Task: estimate the ωB97M-V//ωB97X-D3(BJ) result for the gas-phase Br-loss channel [SnClBr]⁺ → [SnCl]⁺ + Br (remark: not checked against measurements).
Answer: reaction energy for dissociation at 0 K 0.74 eV

Task: estimate the ωB97M-V//ωB97X-D3(BJ) result for the gas-phase fragmentation [RuH(CO)]⁺ → [RuH]⁺ + CO (remark: not checked against measurements; a ground state's spin is unsure).
Answer: reaction energy for dissociation at 0 K 2.31 eV

Q: What does ωB97M-V//ωB97X-D3(BJ) give for the gas-phase dissociation Ga(SiMe3)Cl2⁻ → GaCl2⁻ + SiMe3 (remark: not checked against measurements)?
A: The reaction energy for dissociation at 0 K is 1.25 eV.

Task: estimate the ωB97M-V//ωB97X-D3(BJ) result for the gas-phase dissociation SeHI⁺ → SeI⁺ + H (remark: not checked against measurements).
Answer: reaction energy for dissociation at 0 K 2.83 eV

Q: What does ωB97M-V//ωB97X-D3(BJ) give for the gas-phase H-loss channel [SiH<sub>2</sub>FI]⁺ → [SiHFI]⁺ + H (remark: not checked against measurements)?
A: The reaction energy for dissociation at 0 K is 1.87 eV.

Q: What does ωB97M-V//ωB97X-D3(BJ) give for the gas-phase dissociation GaH3(thf)⁺ → GaH3⁺ (as loosely held pieces) + THF (thf: tetrahydrofuran) (remark: not checked against measurements)?
A: The reaction energy for dissociation at 0 K is 2.27 eV.

Task: estimate the ωB97M-V//ωB97X-D3(BJ) result for the gas-phase dissociation InFBr⁺ → InF + Br⁺ (remark: not checked against measurements).
Answer: reaction energy for dissociation at 0 K 4.60 eV

Task: estimate the ωB97M-V//ωB97X-D3(BJ) result for the dissociation of GaHBr<sub>2</sub>⁻ into GaBr<sub>2</sub> and H⁻ in the gas phase (remark: not checked against measurements).
Answer: reaction energy for dissociation at 0 K 3.81 eV

Q: What does ωB97M-V//ωB97X-D3(BJ) give for the dissociation of GeFCl<sub>3</sub>⁻ into GeFCl<sub>2</sub> and Cl⁻ in the gas phase (remark: not checked against measurements)?
A: The reaction energy for dissociation at 0 K is 2.17 eV.

Q: What does ωB97M-V//ωB97X-D3(BJ) give for the dissociation of gaseous Y(SH)<sub>3</sub>⁻ into Y(SH)<sub>2</sub> and SH⁻ (remark: not checked against measurements)?
A: The reaction energy for dissociation at 0 K is 3.13 eV.

Q: What does ωB97M-V//ωB97X-D3(BJ) give for the gas-phase dissociation AlCl2(OSiMe3)⁻ → AlCl(OSiMe3) + Cl⁻ (remark: not checked against measurements)?
A: The reaction energy for dissociation at 0 K is 2.45 eV.

Task: estimate the ωB97M-V//ωB97X-D3(BJ) result for the gas-phase dissociation MoMeF3⁺ → MoF3 + CH3⁺ (remark: not checked against measurements).
Answer: reaction energy for dissociation at 0 K 3.18 eV

Q: What does ωB97M-V//ωB97X-D3(BJ) give for the gas-phase dissociation 4-ClC6H4NH2⁺ → C6H5ClN (SMILES [NH]c1ccc(Cl)cc1) + H⁺ (parent molecule: 4-chloroaniline) (remark: not checked against measurements)?
A: The reaction energy for dissociation at 0 K is 9.74 eV.

Task: estimate the ωB97M-V//ωB97X-D3(BJ) result for the gas-phase Cl-loss channel [SiCl<sub>2</sub>(AsH<sub>3</sub>)]⁺ → [SiCl(AsH<sub>3</sub>)]⁺ + Cl (remark: not checked against measurements).
Answer: reaction energy for dissociation at 0 K 2.73 eV

Task: estimate the ωB97M-V//ωB97X-D3(BJ) result for the gas-phase dissociation CF3CH2⁺ (rearranged) → CF3⁺ + CH2 (parent molecule: 2,2,2-trifluoroethyl radical) (remark: not checked against measurements).
Answer: reaction energy for dissociation at 0 K 4.69 eV

Q: What does ωB97M-V//ωB97X-D3(BJ) give for the gas-phase dissociation MoCl(OMe)⁻ → MoCl + OCH3⁻ (remark: not checked against measurements)?
A: The reaction energy for dissociation at 0 K is 3.45 eV.